Computed values

Compound & Symmetry & System & Theory & Remark & Result \\
\hline
HfSiO4 & I41/amd & Al migration by the interstitial mechanism, path: the lowest for long-range travel along one line, charge +3 & HSE06 & not checked against measurements & migration barrier 0.54 eV; migration volume (positive if pressure raises the barrier) 2.5 Å³; slope of the migration barrier with tensile biaxial strain in the (001) plane -83 meV/%; slope of the migration barrier with tensile strain under uniaxial stress along [100] -40 meV/% \\
Mo$_{5}$Si$_{3}$ (pentamolybdenum trisilicide) & I4/mcm & Si_Mo-V_Mo pair & r2SCAN & this method missed its lab check on diffusion in compounds & migration barrier (along c) 2.53 eV; activation energy of diffusion, formation plus migration (along c, stoichiometric crystal at 300 °C) 5.56 eV; migration barrier counted from the lowest metastable state on its path (along c) 2.13 eV \\
Ir adatom on fcc Ir(331) & - & supercell enlarged to 180 sites, unreconstructed & RPBE & the same calculation in r2SCAN missed its lab check & migration barrier (along [-110]) 0.97 eV; migration barrier (across [-110]) 1.36 eV \\
diffusion of the Al vacancy in bulk θ-CuAl2 & - & - & rev-vdW-DF2 & the same calculation in r2SCAN missed its lab check & migration barrier 0.46 eV \\
MoAl$_{5}$ & R$\bar{3}$c & Mo_Al-V_Al pair & PBEsol & the same calculation in r2SCAN missed its lab check on diffusion in compounds & migration barrier (in the basal plane) 1.61 eV; activation energy of diffusion, formation plus migration (in the basal plane, stoichiometric crystal at 300 °C) 4.69 eV; migration barrier counted from the lowest metastable state on its path (in the basal plane) 1.23 eV; migration barrier (along c) 2.15 eV; activation energy of diffusion, formation plus migration (along c, stoichiometric crystal at 300 °C) 5.23 eV; migration barrier counted from the lowest metastable state on its path (along c) 1.81 eV \\
4H-silicon carbide & - & interstitial Pt (Pt$_\text{i}$) diffusion, path: the lowest for long-range travel within one plane, charge +2 & PBEsol & not checked against measurements & migration barrier 1.79 eV \\
RuSi (ruthenium monosilicide) & Pm$\bar{3}$m & V_Ru–V_Si complex & PBEsol & the same calculation in r2SCAN missed its lab check on diffusion in compounds & migration barrier 2.40 eV; activation energy of diffusion, formation plus migration (stoichiometric crystal at 300 °C) 4.31 eV; migration barrier counted from the lowest metastable state on its path 2.40 eV \\
TaB$_{2}$ (tantalum diboride) & P6/mmm & Ta vacancy hopping, matrix self-diffusion & optB86b-vdW on r2SCAN geometries & not checked against measurements; activation energies built on it missed their lab check & migration barrier (within the (001) plane) 6.08 eV; upper bound on the migration barrier (in all three dimensions) 8.25 eV \\
diffusion of the Si self-interstitial along the metastable form of the coincidence interface of C54 TiSi2(001) with N-terminated wurtzite AlN(000-1) & - & surface meshes matched 4:9, azimuthal rotation 0.1°, epitaxial strains in AlN of 2.5% and 1.9%, Miller indices for a < b < c & PBEsol & the same calculation in r2SCAN missed its lab check; an idealized interface; the defect's lowest form includes an antisite, and might come apart; the clean interface may be only metastable & migration barrier (along [110]) 1.37 eV; migration barrier (in the plane, perpendicular to [110]) 1.37 eV; migration barrier in the easiest direction minus the bulk's 1.27 eV; migration barrier in the easiest direction minus the bulk's, plus the segregation energy -1.14 eV \\
beta-gallium(III) oxide & C2/m & interstitial Pd (Pd$_\text{i}$) diffusion, path: the lowest for long-range travel along one line, charge 0 & PBEsol & not checked against measurements & migration barrier 0.51 eV; migration volume (positive if pressure raises the barrier) -1.1 Å³; slope of the migration barrier with tensile biaxial strain in the (001) plane 17 meV/%; slope of the migration barrier with tensile strain under uniaxial stress along [100] -5 meV/% \\
YSi (yttrium monosilicide) & Cmcm & Y_Si-V_Si pair & r2SCAN & this method missed its lab check on diffusion in compounds; a lower path may exist; uses lower magnetic states in which it wasn't relaxed & migration barrier (along b) 4.13 eV; activation energy of diffusion, formation plus migration (along b, stoichiometric crystal at 300 °C) 9.38 eV \\
TiC (titanium monocarbide) & Fm$\bar{3}$m & interstitial Ru (Ru$_\text{i}$) diffusion & HSE06 on r2SCAN geometries & not checked against measurements; a hybrid on so coarse a k-mesh is unreliable in a metal & migration barrier (in all three dimensions) 1.51 eV \\
2H-aluminum nitride & - & migration of the B$_\text{Al}$–V$_\text{Al}$ pair, path: the lowest for long-range travel within one plane, charge -3 & PBEsol & not checked against measurements & migration barrier 1.82 eV \\
MnP-type nickel monosilicide & Pnma & migration of the Zr$_\text{Ni}$–V$_\text{Ni}$ pair, path: the lowest for long-range travel along one line & PBEsol & not checked against measurements & migration barrier 2.21 eV \\
ZrB$_{2}$ (zirconium diboride) & P6/mmm & interstitial Mo (Mo$_\text{i}$) diffusion & optB86b-vdW on r2SCAN geometries & not checked against measurements & migration barrier (within the (001) plane) 1.65 eV; migration barrier (in all three dimensions) 1.68 eV; energy of the true interstitial above the lowest form, where it takes a host atom's site 0.83 eV; migration barrier as a true interstitial, never resting on a host atom's site 0.82 eV \\
Al$_{3}$Sc (scandium trialuminide) & Pm$\bar{3}$m & vacancy-mediated migration of Au, on the Al sublattice, in a pair with one Al vacancy & r2SCAN & not checked against measurements; activation energies built on it missed their lab check & migration barrier (in all three dimensions) 1.10 eV; top of the highest hop in which the guest moves (above the lowest guest-vacancy pair) 1.10 eV \\
Ag & Fm-3m & Zr migration by the vacancy mechanism, path: the lowest for long-range travel, on Ag's site, paired with a vacancy of Ag & PBEsol & - & migration barrier 0.74 eV \\
MoP (molybdenum phosphide) & P$\bar{6}$m2 & interstitial Al (Al$_\text{i}$) diffusion & RPBE on r2SCAN geometries & not checked against measurements & migration barrier (within the (001) plane) 1.18 eV; migration barrier (in all three dimensions) 1.18 eV; solution energy at the highest saddle (against bulk Al) 5.73 eV \\
HfN (hafnium mononitride) & Fm$\bar{3}$m & interstitial Ni (Ni$_\text{i}$) diffusion & RPBE on r2SCAN geometries & not checked against measurements & migration barrier (in all three dimensions) 0.88 eV; solution energy at the highest saddle (against bulk Ni) 6.71 eV; energy of the true interstitial above the lowest form, where it takes a host atom's site 0.56 eV; migration barrier as a true interstitial, never resting on a host atom's site 0.32 eV \\
the Al vacancy on Al-terminated CsCl-type OsAl(111) & - & ideal cut, lowest-energy termination & r2SCAN & this method missed its lab check on pure metals' adatoms; its lowest form is Os vacancy plus Os on Al's site; this ideal face wouldn't be stable in equilibrium; uses lower magnetic states in which it wasn't relaxed & migration barrier 2.00 eV; migration barrier counted from the lowest metastable state on its path 1.02 eV \\
Y adatom on Al/Y-terminated D019 Al3Y(0001) & - & surface reconstruction not considered & PBEsol & the same calculation in r2SCAN missed its lab check on pure metals' adatoms; this ideal face wouldn't be stable in equilibrium & migration barrier 1.66 eV; activation energy of diffusion, formation plus migration (stoichiometric crystal at 300 °C) 2.17 eV; migration barrier counted from the lowest metastable state on its path 0.84 eV \\
Li vacancy on Li-terminated L12 Al3Li(100) & - & most stable of the surface-atom displacements tried in the original surface cell & r2SCAN & this method missed its lab check on pure metals' adatoms; its lowest form is Al vacancy plus Al on Li's site; this form of the face wouldn't be stable in equilibrium & migration barrier 0.61 eV; activation energy of diffusion, formation plus migration (stoichiometric crystal at 300 °C) 0.89 eV; saddle-point energy relative to the unreconstructed defect 0.16 eV \\
AlTa$_{2}$C & P6$_{3}$/mmc & Al vacancy hopping, matrix self-diffusion & r2SCAN & not checked against measurements; activation energies built on it missed their lab check & migration barrier (within the (001) plane) 0.67 eV \\
Nb adatom on NbSi$_{2}$(11$\bar{2}$0) (C40 structure, Nb/Si termination) & - & most stable termination, unreconstructed & PBEsol & the same calculation in r2SCAN missed its lab check on pure metals' adatoms; a lower path may exist; may not be converged with the cell's size; this ideal face wouldn't be stable in equilibrium & migration barrier (along [001]) 3.17 eV; activation energy of diffusion, formation plus migration (along [001], stoichiometric crystal at 300 °C) 4.50 eV; migration barrier counted from the lowest metastable state on its path (along [001]) 1.88 eV \\